First-principles data

| Formula | Symmetry | System | Functional | Remark | Result |
|---|---|---|---|---|---|
| PdSe2 | P21/c | -2% biaxial strain in the (001) plane | rVV10 | - | energy difference ΔE with respect to the unstrained lattice 2.471 meV atom⁻¹; average in-plane stress (tensile positive) -0.915 GPa |
| In5NP2As2 | R3m | -1.6% biaxial strain in the (0001) plane | PBEsol | - | energy difference ΔE with respect to the unstrained lattice 4.890 meV atom⁻¹; average in-plane stress (tensile positive) -2.067 GPa |
| Ta₂Nb₇ | C2/m | (100) biaxial strain, ε = +2% | HSE12s | doubtful | energy difference ΔE with respect to the unstrained lattice 3.050 meV atom⁻¹ |
| NaCuC₂ | P4/mmm | uniaxially strained by -0.5% along [100] | mBEEF | - | energy difference ΔE with respect to the unstrained lattice 0.166 meV atom⁻¹; uniaxial stress (tension positive) -0.495 GPa |
| wurtzite BP | P63mc | +1.5% biaxial strain in the (10-10) plane | PBEsol+D3(BJ) | - | energy difference ΔE with respect to the unstrained lattice 7.124 meV atom⁻¹; average in-plane stress (tensile positive) 6.449 GPa |
| MgZn3O4 | P-4m2 | +1% biaxial strain in the (001) plane | PET-OMat-S (machine-learned potential) | - | energy difference ΔE with respect to the unstrained lattice 0.834 meV atom⁻¹; average in-plane stress (tensile positive) 1.077 GPa |
| mercury(II) molybdate | C2/c | (100) biaxial strain, ε = +1.2% | r²SCAN+SOC | - | energy difference ΔE with respect to the unstrained lattice 1.023 meV atom⁻¹; average in-plane stress (tensile positive) 0.968 GPa |
| wurtzite gallium phosphide | - | (10-10) biaxial strain, ε = -1.5% | r2SCAN | - | energy difference ΔE with respect to the unstrained lattice 5.751 meV atom⁻¹; average in-plane stress (tensile positive) -3.093 GPa |
| silver aluminate | P6₃/mmc | [11-20], [0001] shear strain component = +2.25% | r2SCAN | - | energy difference ΔE with respect to the unstrained lattice 0.336 meV atom⁻¹; σ_shear 0.411 GPa |
| Cd₂I₃Cl₃ | C2 | (001) biaxial strain, ε = +3% | PBEsol | - | energy difference ΔE with respect to the unstrained lattice 1.446 meV atom⁻¹; average in-plane stress (tensile positive) 0.174 GPa |
| α-cadmium diphosphide | - | -1.5% [010] uniaxial strain, lateral dimensions fixed | PBEsol | - | energy difference ΔE with respect to the unstrained lattice 1.486 meV atom⁻¹; uniaxial stress (tension positive) -1.397 GPa |
| GaAl₂P₃ | P3m1 | uniaxially strained by +3% along [0001] | PET-OMAD-S+D3(BJ) (machine-learned potential) | - | energy difference ΔE with respect to the unstrained lattice 7.784 meV atom⁻¹; uniaxial stress (tension positive) 4.216 GPa |
| Cu₂SiO₃ | Cmc2₁ | (100) biaxial strain, ε = +0.8% | rVV10 | - | energy difference ΔE with respect to the unstrained lattice 1.544 meV atom⁻¹; average in-plane stress (tensile positive) 2.379 GPa |
| MgSnBr₆ | R-3 | (0001) biaxial strain, ε = -1.5% | r2SCAN | - | energy difference ΔE with respect to the unstrained lattice 1.769 meV atom⁻¹; average in-plane stress (tensile positive) -0.690 GPa |
| BaSe2S | P-421m | -3% uniaxial strain along [100] | PBEsol | - | energy difference ΔE with respect to the unstrained lattice 2.501 meV atom⁻¹; uniaxial stress (tension positive) -1.021 GPa |
| GeTe2 | Pbcn | +2.25% shear strain between [100] and [001] | HSE06 | - | energy difference ΔE with respect to the unstrained lattice 1.165 meV atom⁻¹; σ_shear 0.545 GPa |